DFT results

Compound, System, Theory, Remark, Shortest bond length O-Al [Å], Longest bond length O-Al [Å], Bond length O-In (to the adsorbate) [Å]
bare amorphous Al2O3 substrate, "surface O atom (bonded to 2 Al, and to In of the adsorbate; 0.5 Å below the adsorbate-free surface's top heavy atom) beside intact adsorbed InMe3, coverage 0.90 per nm²", r²SCAN+rVV10, "one small patch, and a learned potential made the glass; partly dissociated, with a bond stretched by over 18%; at best metastable, as a reacted form is lower", 1.75, 1.81, 2.19